With rVV10, we obtain for CoFe7 (Fm-3m, No. 225) (remark: doubtful) a formation enthalpy of 0.12 eV atom⁻¹.
Calculations on PbSiP2 (I-42d, No. 122) with AM05 (remark: doubtful: it includes the strain energy of another functional's geometry) yield a formation enthalpy of -0.02 eV atom⁻¹.
With EAM (force field), we obtain for TiNi2 (Fd-3m, No. 227) a Voigt–Reuss–Hill shear modulus of 67.16 GPa, a polycrystalline Young's modulus (Hill) of 174.3 GPa, a stiffness matrix element C11 of 217.2 GPa, a stiffness matrix element C12 of 106.9 GPa, a stiffness matrix element C44 of 76.61 GPa and a Poisson's ratio (Voigt–Reuss–Hill average) of 0.298.
With SevenNet-0 (machine-learned potential), we obtain for Ag9Pd (P4/m) a lowest ω_opt(Γ) (< 0 if imaginary) of 68.27 cm^-1.
Calculations on orthorhombic ytterbium ferrite (Pnma, No. 62) with hybrid DFT (HSE06) (remark: doubtful: it includes the strain energy of another functional's geometry) yield a formation enthalpy of -2.43 eV atom⁻¹.
Calculations on HfPd2NiGe2 (P-4m2, No. 115) (on the lattice of TiPd2NiGe2) with AM05 yield a calculated energy gap of 0.00 eV.
With GFN1-xTB (tight binding), we obtain for PdNi7Si8 (Cm) (+2% biaxial strain in the (010) plane) (remark: doubtful: it relaxed to a cell whose proportions differ from the given one's by over 8%) a ΔE vs. the undeformed cell of 3.759 meV/atom and an average in-plane stress (tensile positive) of 2.021 GPa.
Calculations on InGa7Se7S (P3m1) (+3% biaxial strain in the (0001) plane, other dimensions held) with rev-vdW-DF2 yield a ΔE vs. the undeformed cell of 13.68 meV/atom and an average in-plane stress (tensile positive) of 2.850 GPa.
Calculations on Ti3TaZn2C2 (P3m1, No. 156) with PET-MAD-S 1.6 (machine-learned potential) yield a Voigt–Reuss–Hill shear modulus of 81.46 GPa, a polycrystalline Young's modulus (Hill) of 205.5 GPa, a stiffness matrix element C11 of 277.5 GPa, a stiffness matrix element C12 of 81.06 GPa, a stiffness matrix element C13 of 89.18 GPa and a stiffness matrix element C33 of 223.5 GPa.
With DFT (r2SCAN), we obtain for W4GaTe4Se4 (F-43m) a density of states within about 0.4 eV of the Fermi energy of 0.608 states/eV per atom.
With DFT (r2SCAN), we obtain for barium carbide (C2/c, No. 15) a formation enthalpy of -0.17 eV atom⁻¹. In the lab, BaC2 (I4/mmm) shows a formation enthalpy of -74.9 kJ/mol (298.15 K).
With vdW-DF-C09, we obtain for H2MnO2 (C2/m, No. 12) (-3% biaxial strain in the (001) plane) a magnetic moment per atom of 0.00 Bohr magnetons per atom.